Calculated properties

1. hydroxylated α-cristobalite SiO2(101) (single silanols, 4.9 OH/nm²), band of the bend of OH bonded to Si (2 modes per cell) at the reacting site before the step O-HfI3* + NH3 → O-HfI2(NH2)* + HI (earlier: HfI4 binds at O-H and loses I as HI), computational cell 1.6 nm² in area: r2SCAN+rVV10 (remark: such values missed their lab check in r2SCAN+rVV10) harmonic wavenumber of the band's lowest mode 873 cm-1, harmonic wavenumber of the band's highest mode 879 cm-1